DFT results

We ran r²SCAN on the (110) face of Co2BeS4 [Fd-3m, cubic] (spin polarisation off) and found that its surface energy γ is 1.10 J/m^2.
When NdSBr [P2_1/c, monoclinic] is calculated with r²SCAN, the bulk modulus B is 42 GPa.
We ran r2SCAN+U on the (001) face of monoclinic WO3 [P2_1/c, monoclinic] and found that its surface energy γ is 1.96 J/m^2.
We ran HSE06+D3 on InGaSe2 [P63mc] and found that its volume is 25.9 A^3/atom.
We ran PET-MAD, in a cluster expansion on structures that the potential relaxed and DFT didn't on Al10Ag3Na4Si4 [I4/mmm, tetragonal] (pair: Ag Al) and found that its critical temperature for disordering predicted by a machine-learned interatomic potential's cluster expansion is 2590 K, its anti-site defect concentration at T = 1000 K (MLIP-trained CE) is 1.3 % and its chemical ordering energy from a cluster expansion fitted to a machine-learning potential is 84 meV/atom.
We ran r²SCAN on Nb3TiSr4O12 [P4/mmm, tetragonal] and found that its volume is 12.9 A^3/atom.
When Ti2ScN3 [Immm, orthorhombic] is calculated with r²SCAN, the formation enthalpy is -2.01 eV atom⁻¹.
When AuSbTe [C2/c, monoclinic] (temperature: 600, bands: hse06, carriers: electrons, doping: 19) is calculated with r2SCAN's bands fitted to HSE06's (with spin-orbit coupling), the E_CBM − E_VBM of the bands used (HSE06+SOC) is 0.40 eV.
We ran r²SCAN on Ra2SiO4 [P-3m1, trigonal] and found that its volume is 18.3 A^3/atom.
When Ti3CaN4 [R-3m, rhombohedral] is calculated with r²SCAN, the formation enthalpy is -1.78 eV atom⁻¹.
We ran r2SCAN+rVV10 on Ag2MgGeTe4 [I-42m] (temperature: 300) and found that its κL along c at 300 K (r2SCAN-BTE) is 0.68 W/mK.
When Sr2CaP2 [Cmc21] is calculated with HSE, the theoretical band gap Eg is 2.11 eV.
When NaRb2SbSeS3 [Cm, monoclinic] is calculated with r2SCAN+rVV10, the static k value is 7.0.
When Al5O3N3 [Pmm2, orthorhombic] is calculated with r²SCAN, the shear modulus G is 71 GPa and the modulus of elasticity is 180 GPa.
We ran HSE on LaSi3O2 [P-3m1, trigonal] and found that its theoretical minimum vertical gap between the valence and conduction bands is 1.56 eV.
When IrW5C4 [P-6m2, hexagonal] is calculated with r²SCAN, the formation enthalpy is -0.17 eV atom⁻¹.
When RhBO3 [P63/m] (temperature: 300, mass of: Rh, mass: 27.0) is calculated with Boltzmann equation in r2SCAN, with Rh's mass set to 27, the relative coherence contribution to the lattice thermal conductivity at 300 K (BTE, r2SCAN, one element's mass changed) is 0.00 %, the four-phonon contribution to the total scattering rate of heat-carrying phonons at 300 K with one element's mass modified (BTE, r2SCAN) is 8.0 %, the mean free path Λ50 at which the normalized cumulative κ_lat reaches 0.5 (r²SCAN BTE, one element's mass modified, T = 300 K) is 103.7 nm, the lattice thermal conductivity along the a axis at 300 K from the Boltzmann transport equation in r2SCAN with the atomic mass of one element changed is 41.74 W/mK, the κL along b at 300 K (r2SCAN, phonon BTE, modified mass for one element) is 41.74 W/mK and the κL along c at 300 K (r2SCAN BTE, mass of one atomic species changed) is 64.62 W/mK.
We ran HSE on GaCuGeSiAs2P2 [P1, triclinic] and found that its theoretical minimum vertical gap between the valence and conduction bands is 1.31 eV and its D_calc is 4.56 g/cm³.
We ran r²SCAN on YTaIr2Sb2 [I-42d] and found that its shear modulus G is 71 GPa and its modulus of elasticity is 184 GPa.
When GaIn2ScCa2O8 [Cm, monoclinic] is calculated with HSE, the formation enthalpy is -2.38 eV atom⁻¹.
We ran r2SCAN+rVV10 on VLiO3 [R-3, rhombohedral] and found that its shear modulus G is 59 GPa and its modulus of elasticity is 150 GPa.
We ran r2SCANh on W4Zn4Na2SiO16F6 [C2/m, monoclinic] and found that its theoretical band gap Eg is 4.39 eV.
We ran Meep, on r2SCAN with the gap of HSE06 on PdMgCl4 [P-1, triclinic] and found that its wire-grid polarizer extinction ratio at 193 nm is 17.9 dB and its transmission of the wire grid at 193 nm is 37 %.
We ran HSE on BeCN2 [Pna2_1, orthorhombic] and found that its formation enthalpy is -0.44 eV atom⁻¹.
When the (001) surface of Mg4CuAg3Sb4 [I-4c2] is calculated with r2SCAN+rVV10, the surface energy γ is 0.70 J/m^2.
When GaYPr6 [P4/mmm, tetragonal] is calculated with r²SCAN, the formation enthalpy is -0.15 eV atom⁻¹.
We ran HSEsol on In3AuPd2Ti3Li2 [I-4m2, tetragonal] and found that its magnetic moment is 0.00 μB per atom.
We ran an optimally tuned hybrid (PBE-based) on Mo2VCa2Rb3O12 [C2/c, monoclinic] and found that its optimally tuned αSR is 28.6 % and its ⟨r²⟩ − ⟨r⟩² of the Wannier function used for tuning is 4.45 Å².
We ran r2SCAN+D4 on Sb2As4Te3 [P-3m1, trigonal] (remark: only rough, in a semimetal) and found that its second-largest principal plasma energy ħω_p as a fraction of the largest is 1.
We ran r²SCAN on Al3IrHf2 [R-3m, rhombohedral] and found that its magnetic moment is 0.00 μB per atom.
When LiBiCl4 [I41/a] is calculated with r2SCAN+rVV10, the formation enthalpy is -1.50 eV atom⁻¹.
When BeKHCl2 [Pnma, orthorhombic] is calculated with r²SCAN, the magnetic moment is 0.00 μB per atom.